DFT results

WSi2 (space group I4/mmm), C11b structure, in compression along [001], other stresses relaxed / r2SCAN meta-GGA / transverse strain along [100] at 0.8% compressive strain: 0.1 % / transverse strain along [100] at 2% compressive strain: 0.3 % / transverse strain along [100] at 4% compressive strain: 0.7 % / transverse strain along [100] at 6% compressive strain: 1.1 % / transverse strain along [100] at 8% compressive strain: 1.5 % / transverse strain along [100] at 10% compressive strain: 2.0 %
4H-carborundum, O on the C site complexed with a vacancy on the C sublattice, 4H polytype, charge -1, spin 1/2, on the hexagonal site of C and the quasi-cubic site of C, about Cs symmetry, nucleus: Si with 3 C at 1.90 to 1.97 Å and 1 Si at 2.42 Å, 2.42 Å from the atom with the most spin, mean of 2 alike / r2SCAN on HSE06 geometries (remark: the isotropic part lacks core polarization) / isotropic HFCC of ²⁹Si: -93.7 MHz / ²⁹Si anisotropic hyperfine parameter b (with A∥ = a + 2b): -10.6 MHz
added Li atom in a-SiCN:H (H content 39 at.%), average of the lowest-energy sites of the cells / PBEsol on r2SCAN geometries (remark: not checked against measurements; the glass is a bond-switching model; charge or spin leaves the guest in some cells) / (0/+) thermodynamic transition level above the valence band edge: 2.67 eV
gaseous Mn(iPr-amd), name: (N,N'-diisopropylacetamidinato)manganese / ωB97X-D3(BJ) / Hirshfeld charge on Mn: 0.19 e / Hirshfeld charge on the N,N'-diisopropylacetamidinato ligand: -0.19 e / spin population (Hirshfeld) of the manganese atom: 5.72 / Hirshfeld spin population on the N,N'-diisopropylacetamidinato ligand: 0.28
amorphous In-Ga-Zn oxide (In:Ga:Zn = 5:1:3), Zn atom (bonded to 4 O at 1.87 to 2.08 Å), defect-free, quenched sample 2 / r2SCAN with semicore states (remark: such values missed their lab check; a learned potential made the glass) / zinc-67 quadrupolar coupling C_Q: -23.8 MHz
amorphous TiO₂ with 4.1×10¹⁴ OH/cm², inhibitor layer of acetic acid (bound by AcOH + OH* → C2H3O2* + H2O), 1.46 nm² of surface per supercell / ωB97M-V//r2SCAN+rVV10 (remark: r2SCAN+rVV10 missed its lab check on layers' densities and losses; one patch of a glass that a learned potential made) / differential reaction energy per molecule between coverages of 0 and 0.7 nm⁻²: -0.76 eV / differential reaction energy per molecule between coverages of 0.7 and 1.4 nm⁻²: -0.36 eV / differential reaction energy per molecule between coverages of 1.4 and 2 nm⁻²: -0.18 eV / differential reaction energy per molecule between coverages of 2 and 2.7 nm⁻²: -0.18 eV / differential reaction energy per molecule between coverages of 2.7 and 3.4 nm⁻²: -0.14 eV / differential reaction energy per molecule between coverages of 3.4 and 4.1 nm⁻²: 0.04 eV
CH3CH2CH2CH3 adsorbed on Si-terminated TiSi(210) (axes b < c < a) / detailed balance with unit sticking on optB88-vdW//rev-vdW-DF2 (remark: the same calculation in rev-vdW-DF2 missed its lab check on binding energies) / log10 of the thermal desorption rate constant k_des in s⁻¹ at 200 °C: 10.4 / log10 of the thermal desorption rate constant k_des in s⁻¹ at 300 °C: 11.3 / log10 of the thermal desorption rate constant k_des in s⁻¹ at 400 °C: 11.9
bare Si(100), with buckled dimers (p(2×2)) versus methylated amorphous SiO2 (a model of SiOCH), with 2.8 Si-CH3 and 1.4 OH per nm², initial uptake of Si2H6 with no inhibitor, precursor supplied at 10 Pa / transition-state theory on r2SCAN+rVV10 (no better than guessing on published processes) (remark: this method missed its lab check on sticking probabilities; first steps on ideal surfaces, not a film's selectivity; one patch of a glass that a learned potential made; the slab may have a lower form; this approach missed its lab check on selectivity) / common logarithm of the uptake rate on bare Si normalized to that on SiOCH at 400 °C: 11.5
[Co(C₃H₄N₂)(H₂O)₅]²⁺ in aqueous solution, octahedral, quartet, ligand bound by 1 ring N, protonated at ring N; ligand, in any protonation state: imidazole / ωB97M-V/SMD//B3LYP-D4 with 12 explicit outer waters / net intrinsic atomic orbital charge of the outer-sphere water molecules: 0.48 e
amorphous mixed oxide of indium, gallium and zinc in the atomic proportions 4:1:1, O atom (bonded to 3 In at 2.01 to 2.14 Å), quenched structure 3, no defects / r2SCAN with semicore states (remark: such values missed their lab check; a learned potential made the glass) / ¹⁷O C_Q: 5.42 MHz
gaseous AuI, name: gold monoiodide / ωB97M-V//ωB97X-D3(BJ) (remark: not checked against measurements) / electron affinity E(optimized neutral) − E(optimized anion): 2.00 eV
zincblende aluminium arsenide, vanadium on the Al site, RTA at 300 K, 1×10^20 uncharged defects per cm³, each with 2 unpaired electrons / HSE06 (partly with r2SCAN force constants) + T-matrix and Boltzmann transport (remark: the same calculation in r2SCAN missed its lab check; leaves out scattering by the defect's spin or reorientation) / frequency up to which the spectral thermal conductivity integrates to 50% of κ_lat: 2.0 THz / phonon MFP Λ at κ_cum/κ_L = 50%: 270 nm
unsupported 8-cation-layer HfO₂ (1̄01) slab cleaved from the monoclinic P21/c phase, after adsorption of 1 HF per 35 Å² on each of the two surfaces / r2SCAN on r2SCAN+rVV10 geometries (remark: not checked against measurements; sensitive to the arrangement of H) / absolute difference in E_vac between the top and bottom surfaces: 0.01 eV
C dangling-bond center (C occupying an outermost-layer Si site, three back bonds to C) near the interface in model 4 of SiO₂ on the (0001) and (000-1) faces of 4H-SiC, 0.9 Å into the 4H-SiC from interface 1, the Si face, (0001), of 4H-SiC against SiO2, total charge 0, reaction: C-H + HF → C-F + H2 / HSE06 hybrid DFT (remark: one path at one site in one model; an end point may not be fully relaxed; more than one step, with one saddle converged; a lower spin state wasn't relaxed; not checked against measurements) / forward activation energy: 4.19 eV / activation energy of the reverse reaction: 3.12 eV
wurtzite ZnO, (0001) film at -3% biaxial strain, uniform polarization reversal through the layered hexagonal structure / DFT (PBEsol) (remark: the same calculation in r2SCAN+rVV10 missed its lab check; real films switch at far lower fields) / theoretical intrinsic coercivity from the steepest slope of the polarization-reversal path, forward: 46.6 MV/cm / backward-switching intrinsic E_c, from the steepest gradient of the energy–polarization path: 46.6 MV/cm
yttrium monosilicide (YSi) (space group Cmcm, #63), vacancy on the Y sublattice / RPBE (remark: the same calculation in r2SCAN missed its lab check on diffusion in compounds; a lower path may exist) / migration energy along the b axis: 2.47 eV / activation energy Q for diffusion ∥ b, defect formation energy plus migration barrier, stoichiometric compound at 300 °C: 4.39 eV
the reaction Ru(EtCp)2(g) + 7 N2H4(g) → Ru(s) + 14 HCN(g) + 16 H2(g) / CCSD(T) with measured sublimation enthalpies / change in enthalpy on reaction, ΔH, at 298 K: 10.95 eV
one F atom replacing one O atom in amorphous In-Zn oxide (In:Zn atomic ratio 1:2), site-averaged / r2SCAN meta-GGA (remark: a learned potential made the glass; not checked against measurements) / ΔE for filling V_O with ½F₂ (q = +2 → +1, E_F = E_CBM, negative if favorable): -3.93 eV
single Na atom on freestanding monolayer 1H-MoSe₂ with a V_Mo defect / RPBE on r2SCAN+rVV10 geometries (remark: not checked against measurements; leaving the opening costs more) / permeation barrier across the sheet, referenced to the landing site: 0.98 eV / E_b for penetration through the sheet, from the most stable site: 0.96 eV
OH-terminated α-cristobalite SiO₂(101) bearing 4.9 single Si–OH groups per square nanometer, C atom (in C3H8AlO2; bonded to H, O and 2 C) of the adsorbed product of the step O-AlMe(OiPr)* + H2O → O-Al(OH)(OiPr)* + CH4 (earlier: AlMe2(OiPr) monomer binds at O-H and loses Me as CH4), areal coverage of 0.61 per square nanometer / r2SCAN ΔSCF on r2SCAN+rVV10 geometries (remark: not checked against measurements; the product may have lower forms) / C 1s binding energy shift relative to C bonded to H, O and 2 C in gas-phase AlMe2(OiPr): -0.18 eV / initial-state part of the C 1s shift (relative to C bonded to H, O and 2 C in gaseous AlMe2(OiPr)): 0.37 eV / final-state (screening) part of the C 1s shift (relative to C bonded to H, O and 2 C in gaseous AlMe2(OiPr)): -0.55 eV
CH₃C(O)₂CHC(CH₃)O* → acac* + O* on the Mo(110) surface, acac: acetylacetonate / RPBE//rev-vdW-DF2 / reaction barrier measured from the adsorbed reactant: 0.03 eV
Si(100)-(2×1), with one H on each dimer atom, etch step Cl2(g) → Cl (on its neighbour Si) + Cl (on the site's own Si), with the surface's Si-Si (the named bond) parted (the first reaction of Cl2 near the Si-Si dimer bond of (*Si)2(*SiH)SiH), 1.18 nm² cell / HSE06-D3(BJ)//r2SCAN+rVV10 with a ωB97M-V cluster correction (remark: not checked against measurements) / adsorption energy of the unreacted molecule (negative = exothermic): -0.21 eV / reaction energy referenced to the separated reactants: -3.60 eV
ferroelectric orthorhombic (Pca2_1) ZrO₂ with 1.56% uncompensated oxygen vacancies (per O site), uniform P → −P switching, O through the cation planes via Pbcm, unstressed Zr₃₂O₆₃ cell / HSE06 on r2SCAN+rVV10 geometries (remark: not checked against measurements) / switching barrier E_b: 155.8 meV per formula unit
amorphous InGaZnO4 (cooled at 3 K/ps), O atom (bonded to 3 In and 1 Zn; 3.13 Å from the defect) at an O vacancy (charge +2; the missing O was bonded to 1 In, 1 Ga and 2 Zn; nearest metals Ga at 1.9 Å, In at 2.1 Å, Zn at 2.5 Å, Zn at 2.5 Å and In at 3.7 Å) / r2SCAN meta-GGA (remark: such values missed their lab check; a learned potential made the glass) / ¹⁷O C_Q: 1.55 MHz / asymmetry parameter η of the electric field gradient tensor: 0.89